Relaxed structures from a DFT study of Sr on Al's site in Al4Sb3As (P-43m)

They can include metastable forms and reference structures, such as a clean host or a free molecule. Learned potentials proposed many of the starting structures, and made any amorphous part.

A periodic cell (Al23As6Sb18Sr, charge -1), relaxed in r2SCAN+rVV10 with forces of up to 0.22 eV/Å left:
48
Lattice="-6.0351 -6.0351 6.0351 -6.0351 6.0351 6.0351 -6.0351 0 -12.0703" pbc="T T T"
Sb -9.008 0.059 -9.075
Al -7.454 1.582 -7.511
Al -10.526 -1.391 -7.446
As -6.031 0.075 -6.084
Sb -8.957 -2.872 -5.969
As -12.045 0.022 -6.012
Sb -9.048 3.076 -5.991
Sr -10.906 -5.064 -4.935
Al -4.606 1.49 -4.66
Al -7.41 -1.342 -4.573
Al -10.603 1.475 -4.576
Al -13.469 -1.399 -4.491
Sb -3.089 0.034 -3.113
Sb -6.019 -2.985 -3.003
Sb -9.023 0.054 -2.994
Sb -12.028 3.063 -3.019
Sb -11.974 -2.895 -2.947
Sb -15.067 0.053 -2.931
Al -4.548 -1.452 -1.461
Al -10.597 -1.349 -1.378
Al -7.461 1.491 -1.436
Al -13.491 1.569 -1.379
Al -10.562 4.622 -1.416
Sb -9.012 -2.953 0.032
As -6.023 -0.024 -0.042
Sb -9.068 2.993 0.041
As -12.07 0.057 0.06
Al -4.555 1.387 1.359
Al -13.491 -1.402 1.539
Al -7.44 -1.421 1.489
Al -10.614 1.448 1.51
Al -7.496 4.566 1.469
Sb -6.017 2.9 2.911
Sb -12.014 -3.009 3.032
Sb -5.985 -2.975 3.073
Sb -9.027 0.007 3.06
Sb -14.927 0.015 3.208
Al -7.581 -4.558 4.484
Al -4.597 4.465 4.465
Al -10.586 -1.443 4.629
Al -7.458 1.463 4.619
Al -13.43 1.495 4.688
As -6.66 5.43 5.412
Sb -8.999 -2.984 6.085
As -12.058 -0.034 6.098
Sb -9.157 2.906 6.061
Al -7.6 4.47 7.478
Al -10.667 1.385 7.56

A periodic cell (Al23As6Sb18Sr, charge +1), relaxed in r2SCAN+rVV10:
48
Lattice="-6.0351 -6.0351 6.0351 -6.0351 6.0351 6.0351 -6.0351 0 -12.0703" pbc="T T T"
Al -7.495 1.609 -7.551
Al -10.573 -1.428 -7.45
As -12.042 0.02 -6.024
As -6.14 0.109 -6.038
Sb -9.096 3.128 -6.025
Sb -9.096 -3.009 -5.947
Al -4.58 1.457 -4.671
Al -7.541 -1.402 -4.619
Al -10.615 1.492 -4.597
Al -13.415 -1.472 -4.542
Sb -11.921 -3.055 -3.06
Sb -6.069 -2.994 -3.057
Sb -3.094 -0.014 -3.116
Sb -12.096 3.102 -3.096
Sb -14.991 0.011 -2.985
Sb -9.072 0.049 -3.02
Al -10.654 -1.411 -1.473
Al -4.603 -1.445 -1.484
Al -7.468 1.46 -1.491
Al -13.532 1.591 -1.414
Al -10.791 4.619 -1.363
As -6.033 0.005 -0.053
Sb -9.052 -2.956 -0.008
As -12.053 0.086 -0.018
Sb -9.027 3.058 -0.028
Al -13.4 -1.454 1.423
Al -1.592 -1.453 1.356
Al -7.446 -1.422 1.427
Al -4.562 1.423 1.359
Sr -16.555 0.505 1.454
Al -10.627 1.463 1.473
Al -7.454 4.598 1.463
Sb -6.039 2.923 2.932
Sb -11.976 -3.018 3.033
Sb -5.997 -2.968 3.008
Sb -9.018 0.024 2.993
Sb -3.02 0.052 3.007
Sb -14.599 -0.436 3.613
Al -7.593 -4.503 4.434
Al -4.627 4.553 4.424
Al -10.57 -1.4 4.618
Al -7.446 1.437 4.602
Al -13.342 1.537 4.785
As -6.452 5.754 5.572
Sb -9.01 -2.979 6.041
Sb -9.123 2.949 5.975
As -11.952 -0.004 6.165
Al -10.555 1.442 7.579

A periodic cell (Al23As6Sb18Sr, charge +1, atomic moments summing to 0.9 μB), relaxed in r2SCAN+rVV10:
48
Lattice="-6.0351 -6.0351 6.0351 -6.0351 6.0351 6.0351 -6.0351 0 -12.0703" pbc="T T T"
Sb -8.971 -0.031 -9.093
Al -10.533 -1.482 -7.446
Al -7.52 1.417 -7.399
As -5.981 0.025 -6.058
Sb -8.911 -3.015 -5.961
As -11.999 -0.004 -6.045
Sb -9.064 3.024 -5.962
Sr -11.506 -4.448 -4.649
Al -7.381 -1.407 -4.579
Al -4.603 1.497 -4.619
Al -10.624 1.431 -4.536
Sb -3.083 -0.035 -3.129
Sb -6.009 -2.985 -2.967
Sb -9 0.005 -3.025
Sb -15.098 0.053 -3.001
Sb -12.053 3.027 -3.001
Sb -12.418 -2.499 -2.489
Al -10.57 4.646 -1.499
Al -4.54 -1.456 -1.443
Al -13.452 1.431 -1.403
Al -7.44 1.449 -1.448
Al -10.466 -1.29 -1.257
Sb -8.973 -3.031 0.036
As -5.997 -0.03 -0.03
Sb -9.029 3.03 -0.041
As -11.999 0.095 0.12
Al -4.543 1.377 1.39
Al -7.46 4.557 1.423
Al -13.488 -1.394 1.472
Al -7.419 -1.439 1.469
Al -10.57 1.54 1.523
Sb -6 2.916 2.908
Sb -12.044 -2.991 3.036
Sb -5.988 -3.025 3.048
Sb -9.008 -0.001 3.015
Sb -15.058 0.123 2.961
Al -7.529 -4.685 4.43
Al -4.533 4.439 4.459
Al -10.548 -1.458 4.6
Al -13.468 1.429 4.594
Al -7.424 1.427 4.57
As -6.334 5.589 5.608
Sb -8.944 -3.078 6.031
As -12.049 -0.051 6.03
Sb -9.095 2.9 6.006
Al -7.524 4.431 7.414
Al -7.497 -1.343 7.455
Al -10.676 1.419 7.469

A periodic cell (Al23As6Sb18Sr, charge +3), relaxed in r2SCAN+rVV10:
48
Lattice="-6.0351 -6.0351 6.0351 -6.0351 6.0351 6.0351 -6.0351 0 -12.0703" pbc="T T T"
Sb -8.943 -0.15 -8.829
Al -7.356 1.596 -7.528
Sb -8.761 -2.309 -6.693
Sb -9.028 3.078 -6.087
As -6.03 0.22 -5.919
Al -10.518 1.444 -4.659
Al -7.512 -1.234 -4.592
Al -13.496 -1.532 -4.442
Sb -11.827 -3.142 -3.18
Sb -12.018 3.027 -3.184
Sb -6.199 -3.061 -3.135
Sb -3.041 -0.099 -3.007
Sb -9.127 0.021 -2.956
Sb -15.131 -0.047 -2.925
Al -13.455 1.499 -1.631
Al -10.749 -1.469 -1.47
Al -4.714 -1.487 -1.501
Al -7.438 1.431 -1.503
Al -11.015 4.678 -1.407
Sb -9.05 -2.957 -0.054
Sb -8.94 3.187 -0.149
As -6.077 -0.037 -0.014
As -12.168 0.069 0.011
Sr -15.724 1.112 1.044
Al -7.536 -1.426 1.432
Al -4.666 1.366 1.44
Al -10.675 1.494 1.384
Al -10.43 -4.558 1.462
Al -13.412 -1.592 1.502
Al -7.395 4.607 1.493
Sb -6.184 -3.057 3.009
Sb -9.092 0.049 2.974
Sb -6.062 2.903 3.038
Sb -11.905 -3.073 3.056
Sb -14.758 -0.596 3.676
Al -7.563 -4.668 4.615
Al -7.608 1.485 4.629
Al -4.73 4.545 4.592
Al -10.591 -1.432 4.677
Al -5.069 -1.387 4.656
Al -13.419 1.423 4.77
Sb -9.196 3.032 6.032
As -6.149 5.973 5.986
Sb -9.039 -3.077 6.131
As -11.947 0.025 6.179
As -6.212 0.108 6.167
Al -7.541 4.565 7.381
Al -10.574 1.478 7.609

A periodic cell (Al23As6Sb18Sr, atomic moments summing to 0.5 μB), relaxed in r2SCAN+rVV10:
48
Lattice="-6.0351 -6.0351 6.0351 -6.0351 6.0351 6.0351 -6.0351 0 -12.0703" pbc="T T T"
Al -7.501 1.607 -7.551
Al -10.576 -1.422 -7.442
As -6.11 0.098 -6.076
As -12.061 0.032 -6.027
Sb -9.11 3.12 -6.034
Sb -9.08 -2.987 -5.944
Al -4.6 1.454 -4.667
Al -7.512 -1.385 -4.627
Al -10.628 1.493 -4.593
Sr -10.559 -5.43 -4.539
Al -13.457 -1.439 -4.541
Sb -6.053 -2.966 -3.05
Sb -3.086 0.024 -3.108
Sb -12.083 3.117 -3.085
Sb -11.958 -2.992 -3.037
Sb -15.018 0.033 -2.966
Sb -9.059 0.058 -3.027
Al -10.645 -1.382 -1.46
Al -4.591 -1.428 -1.483
Al -7.492 1.485 -1.468
Al -13.526 1.604 -1.412
Al -10.703 4.59 -1.355
Al -7.316 -4.455 -1.269
As -6.048 0.007 -0.053
Sb -9.065 -2.946 0.005
As -12.061 0.089 -0.008
Sb -9.075 3.002 0.04
Al -13.415 -1.453 1.406
Al -1.588 -1.463 1.351
Al -7.463 -1.412 1.447
Al -4.581 1.408 1.378
Al -10.63 1.437 1.511
Al -7.487 4.595 1.459
Sb -6.044 2.937 2.926
Sb -12.001 -3.019 3.024
Sb -6.011 -2.956 3.027
Sb -9.033 0.008 3.042
Sb -3.018 0.041 3.008
Sb -14.566 -0.38 3.564
Al -4.658 4.564 4.44
Al -7.596 -4.505 4.458
Al -10.599 -1.414 4.634
Al -7.47 1.469 4.604
As -6.445 5.769 5.602
Sb -9.149 2.957 6.009
Sb -9.037 -2.984 6.064
As -11.995 0.011 6.155
Al -10.591 1.439 7.584

A periodic cell (Al23As6Sb18Sr, charge +2, atomic moments summing to 0.5 μB), relaxed in r2SCAN+rVV10:
48
Lattice="-6.0351 -6.0351 6.0351 -6.0351 6.0351 6.0351 -6.0351 0 -12.0703" pbc="T T T"
Sb -8.908 -0.134 -8.867
Al -7.289 1.569 -7.552
Sb -8.661 -2.236 -6.752
Sb -8.989 3.035 -6.122
As -5.921 0.177 -6.007
Al -10.501 1.437 -4.666
Al -7.404 -1.214 -4.618
Al -13.494 -1.525 -4.427
Sb -11.792 -3.118 -3.193
Sb -11.913 3.074 -3.175
Sb -6.148 -3.03 -3.104
Sb -9.069 0.01 -2.996
Sb -3.078 -0.045 -3
Sb -6.009 3.017 -2.951
Sb -15.122 -0.018 -2.91
Al -13.364 1.522 -1.666
Al -10.694 -1.451 -1.486
Al -4.707 -1.46 -1.479
Al -7.523 1.465 -1.43
Al -10.701 4.567 -1.339
Sb -9.067 -2.946 -0.003
As -6.106 -0.033 0.008
As -12.12 0.071 -0.016
Sb -9.083 2.986 0.062
Sr -15.853 1.247 0.753
Al -13.457 -1.495 1.429
Al -10.523 -4.509 1.494
Al -7.551 -1.419 1.484
Al -4.701 1.34 1.485
Al -10.646 1.405 1.501
Al -7.509 4.562 1.49
Sb -6.174 -3.066 3.036
Sb -6.105 2.913 3.041
Sb -9.118 -0.045 3.107
Sb -14.82 -0.268 3.38
Al -7.578 -4.671 4.63
Al -4.704 4.498 4.579
Al -10.639 -1.497 4.741
Al -5.029 -1.406 4.683
Al -13.44 1.493 4.732
Al -7.621 1.475 4.651
As -6.202 5.882 5.945
Sb -9.227 3.007 6.055
Sb -9.053 -3.114 6.195
As -12.055 -0.011 6.166
As -6.199 0.1 6.169
Al -7.532 4.494 7.399
Al -10.636 1.426 7.591

A periodic cell (Al23As6Sb18Sr, charge +1, atomic moments summing to 1 μB), relaxed in r2SCAN+rVV10:
48
Lattice="-6.0351 -6.0351 6.0351 -6.0351 6.0351 6.0351 -6.0351 0 -12.0703" pbc="T T T"
Al -7.519 1.355 -7.41
Sb -8.587 -2.646 -6.391
As -5.916 0.057 -6.058
As -12.057 -0.033 -6.027
Sb -9.05 3.014 -5.999
Sr -11.086 -4.043 -5.136
Al -10.601 1.405 -4.592
Al -7.294 -1.34 -4.54
Sb -3.117 -0.067 -3.124
Sb -9.038 -0.038 -3.036
Sb -12.022 3.001 -3.039
Sb -6.057 3.027 -3.004
Sb -12.347 -2.685 -2.596
Al -13.405 1.337 -1.483
Al -7.468 1.413 -1.454
Al -10.544 4.651 -1.537
Al -4.584 -1.492 -1.447
Al -10.522 -1.353 -1.278
Sb -9.051 3.01 -0.069
Sb -8.959 -3.028 0.024
As -6.021 -0.049 -0.021
As -12.04 0.033 0.116
Al -10.614 -4.498 1.428
Al -4.599 1.42 1.37
Al -7.499 4.535 1.416
Al -7.435 -1.457 1.488
Al -13.575 -1.384 1.529
Al -10.582 1.509 1.473
Sb -2.987 0.007 2.937
Sb -15.205 0.202 2.886
Sb -6.059 2.914 2.943
Sb -9.05 -0.023 3.008
Sb -12.07 2.986 3.05
Sb -6.04 -3.098 3.074
Al -7.578 -4.773 4.491
Al -4.597 -1.392 4.506
Al -4.63 4.433 4.527
Al -10.603 -1.472 4.587
Al -13.543 1.37 4.554
Al -7.491 1.405 4.581
As -6.281 5.68 5.803
Sb -8.995 -3.081 6.005
As -12.094 -0.063 6.022
Sb -9.124 2.9 6.031
Al -7.546 -1.405 7.481
Al -10.691 1.383 7.468
Al -7.552 4.43 7.452
Sb -9.115 -0.011 9.099

A periodic cell (Al23As6Sb18Sr, charge +1), relaxed in r2SCAN+rVV10:
48
Lattice="-6.0351 -6.0351 6.0351 -6.0351 6.0351 6.0351 -6.0351 0 -12.0703" pbc="T T T"
Sb -9.071 0.057 -9.023
Al -7.429 1.535 -7.508
Sb -8.499 -2.486 -6.489
As -5.911 0.156 -6.083
Sb -9.036 3.028 -6.002
As -12.136 0.012 -5.949
Sr -10.608 -4.534 -5.561
Al -10.59 1.425 -4.602
Al -7.268 -1.239 -4.546
Al -13.514 -1.484 -4.441
Sb -3.122 -0.047 -3.097
Sb -11.951 -3.045 -3.047
Sb -9.054 -0.015 -3.018
Sb -12.018 3.043 -3.023
Sb -6.034 3.015 -2.986
Sb -15.163 -0.018 -2.916
Al -13.399 1.353 -1.46
Al -10.547 4.691 -1.498
Al -10.61 -1.48 -1.43
Al -4.626 -1.466 -1.447
Al -7.491 1.438 -1.449
Sb -8.963 -2.983 0.009
As -6.057 -0.031 -0.007
Sb -9.074 3.02 -0.041
As -12.029 -0.039 0.051
Al -10.583 -4.472 1.427
Al -4.635 1.42 1.387
Al -10.601 1.46 1.442
Al -7.519 4.548 1.443
Al -1.612 -1.575 1.523
Al -13.535 -1.418 1.541
Al -7.468 -1.431 1.507
Sb -15.107 0.143 2.942
Sb -9.077 -0.01 3.048
Sb -6.112 2.904 2.976
Sb -12.08 2.999 3.002
Sb -6.075 -3.066 3.117
Al -7.669 -4.665 4.554
Al -10.643 -1.458 4.63
Al -4.687 -1.351 4.603
Al -13.523 1.411 4.588
Al -7.541 1.428 4.644
Al -4.66 4.408 4.553
As -6.51 5.562 5.717
Sb -9.053 -3.009 6.097
As -12.111 -0.033 6.069
Sb -9.198 2.926 6.065
Al -10.71 1.381 7.548

A periodic cell (Al23As6Sb18Sr, charge -1), relaxed in r2SCAN+rVV10 with forces of up to 0.13 eV/Å left:
48
Lattice="-6.0351 -6.0351 6.0351 -6.0351 6.0351 6.0351 -6.0351 0 -12.0703" pbc="T T T"
Sb -9.002 0.066 -9.095
Al -10.517 -1.385 -7.474
Al -7.425 1.575 -7.542
As -6.003 0.083 -6.094
Sb -8.904 -2.835 -6.018
As -12.032 0.018 -6.031
Sb -9.025 3.073 -6.021
Sr -10.734 -5.097 -5.062
Al -4.576 1.492 -4.671
Al -7.377 -1.333 -4.585
Al -10.574 1.468 -4.607
Al -13.439 -1.422 -4.507
Sb -3.067 0.03 -3.119
Sb -11.923 -2.966 -3.028
Sb -9.011 0.044 -3.013
Sb -11.996 3.056 -3.046
Sb -15.04 0.033 -2.941
Al -4.531 -1.464 -1.478
Al -10.596 -1.387 -1.428
Al -7.454 1.481 -1.45
Al -13.46 1.567 -1.406
Al -10.551 4.617 -1.427
As -6.009 -0.032 -0.063
Sb -8.994 -2.951 0.012
As -12.056 0.036 0.029
Sb -9.058 2.987 0.028
Al -4.542 1.386 1.331
Al -13.477 -1.407 1.527
Al -7.423 -1.425 1.477
Al -10.599 1.428 1.484
Al -7.485 4.561 1.455
Sb -6.011 2.885 2.891
Sb -12.005 -3.02 3.018
Sb -9.015 -0.001 3.048
Sb -12.037 3.036 3.008
Sb -5.966 -2.987 3.058
Sb -14.901 0.007 3.216
Al -4.599 4.453 4.444
Al -7.563 -4.559 4.482
Al -10.581 -1.447 4.612
Al -7.453 1.458 4.609
Al -13.404 1.493 4.685
As -6.629 5.451 5.428
Sb -8.991 -2.98 6.067
As -12.037 -0.037 6.095
Sb -9.133 2.912 6.06
Al -7.574 4.481 7.475
Al -10.636 1.375 7.551

A periodic cell (Al23As6Sb18Sr, charge -1), relaxed in r2SCAN+rVV10 with forces of up to 0.25 eV/Å left:
48
Lattice="-6.0351 -6.0351 6.0351 -6.0351 6.0351 6.0351 -6.0351 0 -12.0703" pbc="T T T"
Al -10.553 -1.415 -7.485
Al -7.468 1.529 -7.527
Sb -8.892 -2.813 -6.079
As -6.018 0.056 -6.093
As -12.062 -0.009 -6.036
Sb -9.055 3.037 -6.027
Sr -10.769 -4.973 -4.911
Al -4.58 1.458 -4.674
Al -7.408 -1.355 -4.6
Al -10.61 1.446 -4.612
Al -13.494 -1.425 -4.524
Sb -3.081 -0.015 -3.121
Sb -6.046 -3.014 -3.016
Sb -12.02 -2.914 -2.959
Sb -15.089 0.023 -2.953
Sb -9.047 0.016 -3.023
Sb -12.036 3.02 -3.047
Sb -5.986 2.975 -3.027
Al -4.568 -1.482 -1.472
Al -7.484 1.451 -1.458
Al -10.625 -1.378 -1.4
Al -13.499 1.531 -1.41
Al -10.591 4.56 -1.419
As -6.036 -0.045 -0.056
Sb -9.019 -2.975 0
Sb -9.08 2.949 0.037
As -12.083 0.035 0.052
Al -4.569 1.381 1.337
Al -7.498 4.531 1.445
Al -13.492 -1.457 1.502
Al -7.456 -1.442 1.47
Al -10.634 1.42 1.508
Sb -6.029 2.882 2.909
Sb -6.007 -3.012 3.047
Sb -9.049 -0.023 3.05
Sb -2.993 0.034 2.96
Sb -14.91 -0.093 3.223
Al -7.576 -4.61 4.478
Al -4.622 4.455 4.466
Al -10.612 -1.475 4.609
Al -7.474 1.433 4.602
Al -13.45 1.45 4.669
As -6.528 5.538 5.546
Sb -9.01 -3.015 6.049
Sb -9.151 2.9 6.045
As -12.061 -0.055 6.088
Al -10.666 1.374 7.537
Al -7.586 4.463 7.452

A periodic cell (Al23As6Sb18Sr, charge -1), relaxed in r2SCAN+rVV10 with forces of up to 0.17 eV/Å left:
48
Lattice="-6.0351 -6.0351 6.0351 -6.0351 6.0351 6.0351 -6.0351 0 -12.0703" pbc="T T T"
Al -10.577 -1.399 -7.46
Al -7.489 1.595 -7.544
As -6.066 0.09 -6.098
Sb -9.037 -2.92 -5.982
Sb -9.105 3.092 -6.039
Al -4.563 1.428 -4.666
Al -13.494 -1.414 -4.552
Al -7.469 -1.355 -4.629
Al -10.625 1.482 -4.591
Sr -10.528 -5.27 -4.512
Sb -3.045 0.002 -3.104
Sb -12.072 3.093 -3.075
Sb -6.051 -2.959 -3.043
Sb -12.001 -2.924 -3.014
Sb -15.043 0.043 -2.955
Sb -9.05 0.05 -3.022
Al -4.586 -1.428 -1.484
Al -7.497 1.509 -1.468
Al -10.649 -1.359 -1.431
Al -13.514 1.591 -1.411
Al -10.65 4.568 -1.372
As -6.053 0.007 -0.056
Sb -9.06 -2.942 0.001
As -12.083 0.076 0.024
Sb -9.116 2.954 0.073
Al -13.441 -1.468 1.439
Al -1.559 -1.481 1.357
Al -4.582 1.403 1.379
Al -7.492 4.578 1.414
Al -7.47 -1.412 1.451
Al -10.636 1.408 1.542
Sb -6.046 2.941 2.916
Sb -11.985 -3.059 2.98
Sb -6.014 -2.955 3.034
Sb -3.002 0.042 2.991
Sb -9.045 -0.021 3.073
Sb -14.59 -0.399 3.533
Al -7.582 -4.528 4.475
Al -4.664 4.548 4.459
Al -10.644 -1.437 4.627
Al -7.485 1.477 4.595
Al -13.417 1.556 4.698
As -6.405 5.776 5.647
As -6.036 0.039 6.036
Sb -9.15 2.963 6.024
Sb -9.05 -2.989 6.056
As -12.02 0.039 6.128
Al -10.608 1.433 7.58

A periodic cell (Al47As12Sb36Sr, charge +1, atomic moments summing to 1 μB), relaxed in r2SCAN+rVV10:
96
Lattice="6.0351 12.0703 6.0351 6.0351 6.0351 -12.0703 -6.0351 12.0703 -6.0351" pbc="T T T"
Sb 3.035 12.055 -15.06
Sb 0.023 15.084 -15.066
Sb 3.03 24.126 -15.071
Al 1.503 16.75 -13.613
Al 4.539 19.521 -13.563
Al 4.596 13.517 -13.506
Al 4.608 25.568 -13.489
Sb 3.026 15.142 -12.122
Sb 3.081 8.992 -12.042
As 6.058 12.049 -12.042
As 0.042 12.051 -12.048
Sb -2.993 15.059 -12.044
As 0.052 18.077 -12.04
Sb 3.065 21.112 -12.02
As 6.058 24.124 -12.04
Al 1.47 13.559 -10.679
Al 7.432 19.554 -10.665
Al 4.54 10.672 -10.582
Al 7.503 13.516 -10.599
Al -1.432 16.647 -10.624
Al 4.598 16.662 -10.633
Al 1.468 19.558 -10.595
Al 4.624 22.691 -10.573
Al 7.496 25.584 -10.601
Sb 8.946 18.035 -9.15
Sb 0.04 15.093 -9.056
Sb 6.023 15.067 -9.052
Sb 3.043 6.001 -9.04
Sb 0.016 9.023 -9.021
Sb -3.018 12.038 -9.015
Sb 2.974 12.133 -9.021
Sb 3.05 18.101 -9.041
Sb 0.032 21.128 -9.025
Sb 6.071 21.106 -9.014
Sb 3.046 24.14 -9.017
Sb 5.789 9.363 -8.615
Al 10.509 19.401 -7.581
Al 1.444 10.611 -7.467
Al -1.354 13.426 -7.504
Al 7.467 16.625 -7.466
Al 1.491 16.653 -7.472
Al 4.616 19.542 -7.459
Al 4.632 25.578 -7.457
Al 4.567 7.391 -7.39
Al 4.604 13.523 -7.448
Al 1.481 22.695 -7.449
Al 7.531 22.668 -7.448
Al 7.557 10.736 -7.297
Sb -2.554 15.437 -6.317
As 11.792 17.743 -6.299
As 0.008 6.013 -5.987
Sb -3.005 9.05 -6.003
Sb 3.015 9.057 -6
As 0.027 12.041 -5.981
Sb 8.986 14.999 -6.034
Sb 3.041 15.091 -6.003
As 6.055 18.089 -6.007
As 0.112 18.167 -6.046
Sb 3.086 21.148 -6.019
As 6.018 12.125 -5.924
Al 1.388 7.525 -4.573
Al 1.474 13.522 -4.565
Al 10.556 16.532 -4.59
Al 7.5 19.533 -4.557
Al 1.542 19.569 -4.596
Al 4.596 10.614 -4.543
Al -1.545 10.714 -4.526
Al 7.466 13.526 -4.49
Al 4.612 16.657 -4.549
Al -1.258 16.78 -4.506
Al 4.634 22.7 -4.55
Sb -3.158 12.315 -3.157
Sb 3.047 6.103 -3.066
Sb -0.008 21.034 -3.075
Sb -0.052 9.102 -3.009
Sb 3.025 12.062 -2.984
Sb 0.045 15.074 -2.968
Sb 3.042 18.103 -2.983
Sb 0.016 2.954 -2.943
Sb 6.043 15.109 -2.944
Al 1.477 4.651 -1.503
Al 1.432 22.569 -1.502
Al 4.62 7.49 -1.43
Al 1.434 10.624 -1.436
Al 4.603 13.506 -1.413
Al 1.488 16.655 -1.406
Al 7.508 16.662 -1.393
Al 4.601 19.541 -1.399
Sb 3.015 9.031 -0.009
As -0.031 12.076 -0.03
As 6.054 12.055 0.029
Sb 3.046 15.069 0.042
Sr 0.942 1.992 0.891
Al 4.596 10.592 1.44
Al 7.506 13.501 1.474
Al 4.608 16.632 1.505

A periodic cell (Al47As12Sb36Sr, charge -1), relaxed in r2SCAN+rVV10:
96
Lattice="6.0351 12.0703 6.0351 6.0351 6.0351 -12.0703 -6.0351 12.0703 -6.0351" pbc="T T T"
Sb 0.012 15.104 -15.103
Al 1.504 16.664 -13.528
Sb 3.05 9.028 -12.069
Sb 3.01 15.04 -12.081
As 0.004 18.096 -12.1
Sb 3.027 21.131 -12.07
Al 1.446 13.48 -10.654
Al 4.574 16.632 -10.653
Al 4.61 10.602 -10.571
Al -1.435 16.653 -10.65
Al 1.447 19.544 -10.649
Al 4.586 22.696 -10.619
Sb 2.984 12.052 -9.068
Sb 0.006 15.05 -9.12
Sb 6.012 15.055 -9.079
Sb 3.02 18.092 -9.081
Sb -0.003 21.108 -9.069
Sb 6.046 21.115 -9.07
Sb 3.008 24.141 -9.055
Sb 6.053 9.13 -8.958
Sb -3.026 12.068 -9.039
Al 4.6 7.522 -7.496
Al 1.432 10.618 -7.482
Al 4.563 13.489 -7.501
Al -1.444 13.561 -7.484
Al 1.451 16.606 -7.546
Al 7.462 16.622 -7.508
Al 4.594 19.542 -7.509
Al 1.448 22.676 -7.494
Al 7.502 22.667 -7.487
Al 4.593 25.593 -7.502
Al 7.472 10.657 -7.438
Sb 8.923 14.95 -6.052
Sb 3.011 15.071 -6.05
As 0.04 18.077 -6.118
As 6.034 18.087 -6.053
Sb 3.04 21.121 -6.054
As 6.03 24.116 -6.065
Sb 2.968 9.015 -6.046
Sb -3.023 9.07 -6.036
As 5.963 12.037 -6.012
As -0.019 12.062 -6.042
Sb -2.895 15.182 -6.035
Sb 3.015 27.147 -6.045
Sr -4.95 13.134 -4.996
Al 1.482 19.48 -4.695
Al 1.43 7.448 -4.606
Al 4.536 10.57 -4.596
Al 7.386 13.442 -4.57
Al 1.432 13.507 -4.598
Al 10.482 16.503 -4.633
Al 4.588 16.639 -4.601
Al -1.383 16.7 -4.605
Al 7.484 19.536 -4.604
Al 4.586 22.695 -4.588
Al -1.448 10.628 -4.542
Sb -0.005 20.984 -3.159
Sb 3.015 6.022 -3.066
Sb 0.017 2.996 -2.994
Sb 0.002 9.005 -3.038
Sb 3.003 12.057 -3.026
Sb 0.012 15.095 -3.018
Sb 6.028 15.084 -3.01
Sb -3.014 18.081 -3.025
Sb 3.029 18.104 -3.039
Sb 9.075 18.102 -3.039
Sb 6.034 21.113 -3.029
Sb -2.93 12.068 -2.941
Al 1.41 22.538 -1.601
Al 4.582 7.455 -1.483
Al 1.429 10.596 -1.473
Al 4.574 13.507 -1.453
Al 1.464 16.66 -1.46
Al 7.493 16.659 -1.462
Al -1.458 19.536 -1.469
Al 4.579 19.557 -1.452
Al 1.514 4.573 -1.438
Al -1.436 7.455 -1.449
Al -1.426 13.519 -1.436
As 0.003 5.995 -0.009
Sb 3.005 9.021 -0.034
As -0.016 12.043 -0.029
As 6.03 12.052 -0.014
Sb 3.014 15.08 0
As 0.001 18.098 -0.011
As 6.017 18.08 -0.016
Al 1.446 7.449 1.434
Al 4.576 10.588 1.417
Al 1.388 13.503 1.376
Al 7.477 13.5 1.44
Al 1.446 19.549 1.435
Al 4.596 16.631 1.457
Sb 2.908 12.033 2.896
Sb 3.018 18.094 3.006
Al 4.458 13.46 4.445
As 5.43 11.437 5.422
